Calculated properties

the gas-phase reaction TaCl4(OiPr) → TaCl4(OH) + propene was studied in ωB97M(2)//PBE0-D3(BJ) (remark: not checked against measurements), where its ΔH^‡(298 K), single step equals 147.9 kJ mol⁻¹.

Within r2SCAN+rVV10, a surface Hf atom (bonded to 6 O, and to O of the adsorbate; 1.1 Å below the adsorbate-free surface's top heavy atom) beside the adsorbed product of the step O-H* + MoO2Cl2 → O-MoO2Cl* + HCl on hydroxylated monoclinic HfO2 (001) facet with 7.6 μ-OH groups per nm² (areal coverage of 0.95 per square nanometer) (remark: the product may have lower forms) is found to have a Hf-O bond length (min) of 2.00 Å, a longest Hf–O bond of 2.29 Å and a substrate–adsorbate bond distance d(Hf–O) of 2.28 Å.

A C atom (bonded to 2 C and O, and to Al of the surface) of intact adsorbed acetylacetone (enol) on clean (111) surface of aluminum (areal coverage of 0.91 per square nanometer) was studied in PBEsol ΔSCF on r2SCAN+rVV10 geometries (remark: not checked against measurements), where its core-level C 1s binding-energy shift (relative to C bonded to O and 2 C in gaseous Hacac, 1.31, 1.38 and 1.49 Å from its heavy neighbours, after adding the adsorbate-free surface's work function) equals -3.14 eV.

Within r2SCAN-D4//ωB97X-D3(BJ), the gas-phase dissociative ionization e⁻ + Rh(NH3) → Rh⁺ + NH3 + 2 e⁻ (remark: not checked against measurements; an atom's spin-orbit lowering may be too small) is found to have a minimum energy thermochemically required for the reaction at 0 K of 8.49 eV.

the transition state for F diffusion into Ir(111) (the most weakly bound atom of an adsorbed layer of 10.3 F atoms/nm² (6 per cell), with the others left on the surface, between its most stable site on the surface and that 2.15 to 4.3 Å deep) was studied in rev-vdW-DF2 (remark: the saddle leads to a state with a displaced host atom), where its QTAIM charge of F equals -0.62 e.

An O atom (of a hydroxyl; neighbours In at 2.22 Å (which has 5 O), In at 2.25 Å (6 O), In at 2.30 Å (5 O); H at 0.969 Å; 0.97 Å from the defect) at interstitial H (charge +1; as a hydroxyl; nearest metals In at 2.6 Å, In at 2.7 Å, In at 2.7 Å, Zn at 2.7 Å and Zn at 3.6 Å) in low-density non-crystalline InGaZnO4 (mass density 5.24 g/cm³) was studied in r2SCAN with half a core hole (remark: such values missed their lab check; a learned potential made the glass), where its chemical shift of the O K absorption edge onset vs. the same atom with the defect absent equals 2.38 eV and its O K-edge XAS centroid shift vs. the same atom in the defect-free structure equals 1.43 eV.

Within r2SCAN+rVV10//rev-vdW-DF2, 2 PtF6 (g) + 4 SiH3Cl (g) → Pt2Si (s) + 3 SiF4 (g) + 4 H2 (g) + 4 HCl (g) (remark: this method missed its lab check, putting depositions too far uphill) is found to have a ΔE_elec of reaction of -33.43 eV, a ΔrG at 200 °C, pi = 1 bar for every gas of -35.97 eV, a ΔrG at 300 °C, pi = 1 bar for every gas of -36.47 eV and a ΔrG at 400 °C, pi = 1 bar for every gas of -36.98 eV.

Within HSE06, Cu on Hf's site in HfZrO4 in Pc (polar orthorhombic phase, Hf and Zr in alternate (001) planes, charge -1, spin 1, about C1 symmetry, nucleus: O with 1 Cu at 1.93 Å and 2 Zr at 2.04 to 2.16 Å, 1.93 Å from the atom with the most spin) is found to have a principal component of A(¹⁷O) with the smallest absolute value of -7.66 MHz, an intermediate-magnitude principal value of the ¹⁷O hyperfine tensor of -8.08 MHz, a ¹⁷O A-tensor eigenvalue of largest magnitude of -75.3 MHz and a core correction A1c to the ¹⁷O Fermi-contact hyperfine coupling of 18.6 MHz.

the aqueous oxidation of the Si-Si bond of Si(SiH3)F2-SiH3 (a cluster model of silicon) by H2SO5 (3 further explicit waters, etchant at 1 mol/L, its parts already together, multistep oxidation) was studied in ωB97M-V/SMD//B3LYP-D4 (remark: this method missed its lab check), where its Eel(TS1) − Eel(separated reactants) for Si–O bond formation with H transfer equals 4.5 kJ mol⁻¹, its electronic energy of INT (adduct) relative to infinitely separated reactants equals 4.0 kJ mol⁻¹, its electronic energy of the second transition state relative to the separated reactants (Si-O forms, Si-Si breaks, O-O breaks and H transfer) equals 14.9 kJ/mol and its E_elec(PC) rel. to isolated reactants equals -594.3 kJ mol⁻¹.

The reaction O-H* + AlMe2(OiPr) → O-AlMe2* + iPrOH (AlMe2(OiPr) = isopropoxodimethylaluminium) at a full inhibitor layer of aniline (bound by aniline + OH* → C6H6N* + H2O; 4.5 per nm²), less one molecule per cell, on non-crystalline Al2O3 with 7.2 surface OH groups per square nanometer (1.11 nm² supercell) was studied in optB88-vdW//r2SCAN+rVV10 (remark: not checked against measurements; one patch of a glass that a learned potential made; the slab has a lower form), where its ΔEr for forming the adsorbed products from the non-interacting reactants equals -0.91 eV and its reaction energy between isolated reactants and isolated products equals 0.21 eV.

Within ωB97M-V//ωB97X-D3(BJ), the gas-phase ion-pair formation e⁻ + CF3CF=CHF → CF3CCHF⁺ (rearranged) + F⁻ + e⁻ (parent molecule: (Z)-1,2,3,3,3-pentafluoropropene) (remark: not checked against measurements) is found to have a minimum energy thermochemically required for the reaction at 0 K of 9.59 eV.

Within optB88-vdW//rev-vdW-DF2, the reaction NbF* + H* → Nb* + HF* on Si-terminated NbSi2(10-12) (remark: the same calculation in rev-vdW-DF2 missed its lab check; only an estimate, as no saddle converged; the top lies below the separated reactants or products) is found to have a ΔE‡ from the separately adsorbed reactants of 2.34 eV.

Within r2SCAN-D4 on a saddle from the learned potential OrbMol-v2, the gas-phase oxidative addition Ru(tmm)(CO)2 + HI → RuH(tmm)I(CO)2 (tmm: trimethylenemethane) (remark: not checked against measurements; DFT didn't confirm this saddle) is found to have a transition-state electronic energy relative to the separated reactants (triplet path) of 87.3 kJ/mol.

TS2 (Si–O hydrolysis assisted by H3PO4, SiO2 model cluster Si(OH)3-OSiF3, aqueous phase) (3 further explicit waters, etchant at 1 mol/L, associative path; at this point: H transfer) was studied in ωB97M-V/SMD//B3LYP-D4, where its Si(central)–O(leaving) Wiberg index equals 0.50, its intrinsic atomic orbital partial charge on the central silicon atom equals 1.88 e and its IAO atomic charge on the departing O atom equals -1.03 e.

SiH2(NEt2)2 adsorbed on amorphous SiO2 with 4.1 OH per nm² (molecular adsorption, coverage 0.69 nm⁻²) was studied in r2SCAN+rVV10 (remark: one small patch, and a learned potential made the glass; the surface is metastable, as it has a lower form), where its deformation energy of the surface equals 0.19 eV, its molecular deformation energy on adsorption equals 0.17 eV, its E_int between the deformed adsorbate and surface equals -1.52 eV and its nonlocal correlation contribution to the adsorption energy (dispersion) equals -0.67 eV.

Phosphorus interstitial migration in wurtzite BeO (path: the lowest for long-range travel, charge -1) was studied in r2SCAN (remark: a rival form or path lies close; not checked against measurements), where its ΔP_min, lowest principal value of the transition-state elastic dipole tensor less the orientational average of the ground-state one (P > 0 for expansion) equals -10.6 eV, its intermediate principal component of the activation elastic dipole, saddle point minus orientation-averaged ground state (positive if it expands the crystal) equals 1.5 eV and its largest principal value of the saddle-point elastic dipole tensor relative to the orientationally averaged ground-state dipole tensor (positive for lattice expansion) equals 12.8 eV.